Calculated properties

- amorphous In-Zn-O with In:Zn = 1:1, O atom (bonded to 1 In and 3 Zn; 2.76 Å from the defect) at an O vacancy holding two H (charge +2; as one H on metal and a hydroxyl; the missing O was bonded to 3 In; nearest metals In at 1.9 Å, In at 2.3 Å, In at 2.7 Å, Zn at 3.3 Å and Zn at 3.4 Å): HSE06 on r2SCAN geometries (remark: such values missed their lab check; a learned potential made the glass; includes a lasting rearrangement of the glass) NQCC C_Q for ¹⁷O 1.26 MHz
- WC (#187), Zn on the W site, chemical potentials bounded by the elemental phases or spontaneous vacancy formation, competing compounds not considered: RPBE on r2SCAN geometries (remark: not checked against measurements) solution energy of Zn under W-rich conditions, relative to bulk Zn 4.67 eV, solution energy of Zn under C-rich conditions, relative to bulk Zn 4.26 eV
- α-cristobalite SiO$_2$(101) slab with 4.9 single Si–OH groups per square nanometer of surface, reaction O-B(NMe2)2* + H2O → O-B(NMe2)(OH)* + HNMe2 (co-reactant's ligand exchange; following O-H* + B(NMe2)3 → O-B(NMe2)2* + HNMe2; the grafted B is bonded to one O of the surface), simulation cell of area 1.63 nm²: HSE06-D3(BJ)//r2SCAN+rVV10 computed initial band gap E$_g$ of the thin slab with its surface states 5.40 eV, ε$_{HOMO}$ of the starting slab relative to the vacuum level -6.25 eV, slab LUMO energy relative to vacuum before the reaction step -0.85 eV, computed HOMO–LUMO gap of the thin slab at the TS (including surface states) 5.63 eV, computed thin-slab band gap with surface states for the product surface after any gaseous product has desorbed 5.73 eV, post-reaction HOMO level of the slab relative to E$_{vac}$ (any gaseous by-product removed) -6.66 eV
- Zr-doped InAs (F-43m, 5.6×10²⁰ cm⁻³, 3.12% of In sites substituted), periodic array of neutral dopants, at the undoped r2SCAN+rVV10 lattice, site symmetry 222, no spin-orbit coupling: TASK on r2SCAN geometries (remark: not checked against measurements; another form is close in energy, and other methods may prefer it; dopant states pin the Fermi level, so the carrier count is an estimate) average energy of the third-lowest majority-spin Zr-d-derived state in the conduction band, referenced to the valence band maximum 2.64 eV, bottom of the third-lowest majority-spin Zr d level in the conduction band (above the valence band edge) 2.53 eV, top of the third-lowest majority-spin Zr d level in the conduction band (above the valence band edge) 2.86 eV, occupation of the third-lowest majority-spin Zr d level in the CB 0.0 %, share on Zr of the third-lowest majority-spin Zr d level in the conduction band 32 %
- HfSiO$_4$ (#141), N on the O site: r2SCAN with HSE06 band edges (remark: the host's gap may be too narrow; this method missed its lab check) transition level ε(-/0) measured from the VBM 2.62 eV, transition level ε(-/0) measured down from the CBM 4.63 eV
- regular Si-O bond near the interface of SiO2 on relaxed Si0.25Ge0.75(001), 0.4 Å into the Si0.25Ge0.75 from interface 1, total charge 0, reaction: Si-O + H2 → Si-H + H-O: HSE06 + transition-state theory with a kT/h prefactor (remark: one path at one site in one model; not checked against measurements) log10(k$_{forward}$ [s⁻¹]), ZPE included, at 125 °C -14.3, log10(k$_{forward}$ [s⁻¹]), ZPE included, at 400 °C -2.9
- amorphous In-Ga-O with In:Ga = 1:5, O atom (bonded to 1 In and 2 Ga; 3.99 Å from the defect) at an O vacancy holding two H (charge +2; as one H on metal and a hydroxyl; the missing O was bonded to 1 In and 2 Ga; nearest metals Ga at 1.8 Å, Ga at 1.9 Å, In at 2.5 Å, Ga at 3.2 Å and Ga at 3.6 Å): HSE06 on r2SCAN geometries (remark: such values missed their lab check; a learned potential made the glass) NQCC C_Q for ¹⁷O 5.45 MHz
- hexagonal La$_2$O$_3$ (#164), pair made of N on the O site and an interstitial H atom, net charge -1, electron spin 1/2, O lattice position surrounded by 6 La atoms at distances averaging 2.73 Å, symmetry close to C_3v: DD-PBE0 on HSE06 geometries (remark: this charge is never the stable one) spin population summed over all H atoms 0.19 electrons, spin population summed over all La atoms 0.41 electrons, spin population summed over all N atoms 0.05 electrons, spin population summed over all O atoms 0.35 electrons